DFT results

Crystal & Symmetry & Functional & Position of the lowest unoccupied 4f level (r2SCAN+U) [eV] & Energy position of the topmost occupied 4f state from r²SCAN+U [eV] \\
\hline
LiEuF3 & Pnma & r2SCAN+U, with Eu²⁺ and U = 5 eV & 15.1 & 4.3 \\
Eu2SiSe4 & I-42d, tetragonal & r2SCAN+U, with Eu²⁺ and U = 5 eV & 10.6 & 0.3 \\
Al2EuH8 & I-4, tetragonal & r2SCAN+U, with Eu²⁺ and U = 5 eV & 11.9 & 1.4 \\
EuSr3O4 & C2/m, monoclinic & r2SCAN+U, with Eu²⁺ and U = 5 eV & 12.7 & 2.2 \\
EuBrCl & Pnma, orthorhombic & r2SCAN+U, with Eu²⁺ and U = 5 eV & 11.5 & 1.1 \\
EuHF3 & P21/m, monoclinic & r2SCAN+U, with Eu²⁺ and U = 5 eV & 15.5 & 4.6 \\
Eu(OH)2 & P-3m1 & r2SCAN+U, with Eu²⁺ and U = 5 eV & 13.4 & 2.9 \\
EuCO3 & R-3c, rhombohedral & r2SCAN+U, with Eu²⁺ and U = 5 eV & 12.7 & 2.2 \\
EuMgF4 & Cmcm & r2SCAN+U, with Eu²⁺ and U = 5 eV & 14.8 & 3.8 \\
AlEu2S3Br & P21, monoclinic & r2SCAN+U, with Eu²⁺ and U = 5 eV & 10.7 & 0.5 \\
EuB2O2F4 & C2, monoclinic & r2SCAN+U, with Eu²⁺ and U = 5 eV & 12.6 & 1.7 \\
AlEuSiN3 & P21, monoclinic & r2SCAN+U, with Eu²⁺ and U = 5 eV & 10.5 & 0.5 \\